Calculated properties

## MgHfPt4Zn2 (P4/mmm)
DFT (r2SCAN) results
interband ε2 at 3 eV: 13
interband ε2 at 5 eV: 7.3